DFT results

r2SCAN+rVV10 run on Bi2InSe4Cl (R3m) finished: maximum eigenvalue of the hole effective-mass tensor = 1.24 mₑ, VB1–VB2 splitting at the VBM = 0.58 eV, minimum energy separation to the next conduction band for states near the CBM = 0.24 eV, minimum splitting between the top two valence bands near the VBM = 0.23 eV, average in-plane hole effective mass = 1.24 mₑ
DFT-r2SCAN run on CaMg3CdB (P-3m1) finished: crystal density = 3.14 g/cm3, energy relative to the most stable decomposition products = 150 meV/atom, atomisation energy per atom = 2.48 eV atom⁻¹, electronic DOS g(EF) = 0.38 per eV per atom